PrSF (space group P4/nmm) was studied in DFT-PBE, where its modulus of elasticity in shear equals 47 GPa and its modulus of elasticity in tension equals 121 GPa.
Within DFT-PBE, BiIrS (space group P213) is found to have a density of 11.97 g/cm3, an energy relative to competing phases of -26 meV/atom and a cohesive energy of 4.55 eV/atom. As measured, BiIrS (P213) has a density of 12.41 g/cm³ (pyrite type, 298 K, ordered, X-ray density).